Simulation summary

Within rev-vdW-DF2, the reaction SiH3N(CH3)2* → SiH2N(CH3)2* + H* on Si-terminated tetragonal MoSi2(112) precovered with 1.8 C6H6 per nm² (1.65 nm² cell) (remark: this method missed its lab check on clean surfaces' barriers; the barrier may be too high, as the path starts above the reactants' lowest state; the clean surface's cell may differ in width) is found to have a change in transition-state energy from the clean surface, with both energies relative to the gas of 0.77 eV.
Within r2SCAN+rVV10//rev-vdW-DF2, the reaction Ni(EtCp)2* → Ni(EtCp)* + (EtCp)* on Al/Ni-terminated NiAl(110) precovered with 2.4 (EtCp) per nm² (1.64 nm² cell) (remark: the same calculation in rev-vdW-DF2 missed its lab check on clean surfaces' barriers; the layer rearranges into a higher form than its reference, and a lower one may exist; the search may have missed a lower arrangement of the layer; DFT didn't follow the whole path; the saddle is mainly another motion than the bond's breaking; the clean surface's value is doubtful) is found to have a change in transition-state energy from the clean surface, with both energies relative to the gas of 1.83 eV.